Compound & Symmetry & Case & Functional & Remark & Result \\
\hline
Cs$_2$AcLaSe$_4$ & P2/m & - & hybrid DFT (HSE06) & - & average distance between Se and its 3 nearest neighbours 3.090 Å \\
La2SbSe & P4/mmm & - & PET-OMat-S (machine-learned potential) & - & B$_0$ 60 GPa \\
BaSrAsI & R3m & -1.6% isotropic strain within the (11$\bar{2}$0) plane & DFT (r2SCAN) & without LO-TO splitting & highest phonon wavenumber at q = 0 (without LO–TO splitting) 152 cm-1 \\
YSc$_2$In$_3$S$_6$ & C2/m & - & DFT (PBEsol) & doubtful & direction-averaged optical dielectric constant 10.70; long-wavelength refractive index n$_∞$ averaged over polarisation directions 3.271 \\
AgBiSTe & R3m & - & hybrid DFT (HSE06) & - & theoretical minimum direct band gap 1.723 eV \\
AgTlGeSe$_4$ & I$\bar{4}$ & - & PBEsol0 & - & theoretical minimum direct band gap 1.669 eV \\
HfMoSi$_2$C$_4$ & P3m1 & +1% isotropic strain within the (0001) plane & HSE03 & - & theoretical E$_{gap}$ 0.00 eV \\
Cs$_2$PdBr$_3$Cl & Amm2 & - & DFT (r2SCAN) & - & cell volume per atom 41.4 Å^3/atom \\
MnFe$_2$Pt$_3$ & P4/mmm & - & PET-OMat-S (machine-learned potential) & not the ground state & formation enthalpy -0.19 eV/atom \\
Ga$_4$Al$_2$As$_3$P$_3$ & P3m1 & - & PET-OMAD-S (machine-learned potential) & - & formation enthalpy -0.38 eV/atom \\
Zn2P & C2/m & - & DFT (r2SCAN) & - & density of states within about 0.4 eV of the Fermi energy 0.286 states/eV per atom; largest normal-mode wavenumber at the simulation cell's Brillouin-zone center 459.3 cm-1 \\
alpha-GeTe & - & +3% strain along [11$\bar{2}$0], no Poisson relaxation & WC & - & total energy per atom referenced to zero strain 6.982 meV atom⁻¹; σ (uniaxial, tension positive) 2.934 GPa \\
CsRb2ReO4 & I-4 & - & DFT (r2SCAN) & - & theoretical minimum direct band gap 2.489 eV \\
ZrS$_3$ & P2$_1$/m & -2.4% isotropic strain within the (001) plane & GFN1-xTB (tight binding) & doubtful: it relaxed to a cell whose proportions differ from the given one's by over 8% & total energy per atom referenced to zero strain 8.518 meV atom⁻¹; direction-averaged in-plane stress σ$_{ip}$ (positive for tension) -3.136 GPa \\
NaRa$_2$O$_6$Br & Fm$\bar{3}$m & - & PET-MAD-S 1.6 (machine-learned potential) & without LO-TO splitting & highest phonon wavenumber at q = 0 (without LO–TO splitting) 670 cm-1 \\
ScNbCo$_4$ & F$\bar{4}$3m & - & DFT (PBEsol) & - & B$_0$ 219 GPa \\